Computed values

Compound & Space group & Method & Result \\
\hline
scheelite-type ReRbO$_4$ & - & hybrid DFT (HSE06) & calculated direct band gap 5.78 eV \\
K$_3$P & P$\bar{3}$c1, no. 165 & HSEsol & calculated direct band gap 0.94 eV; ρ$_{calc}$ 1.81 g/cc; signed distance to the hull of all other phases (positive above) -11 meV atom⁻¹ \\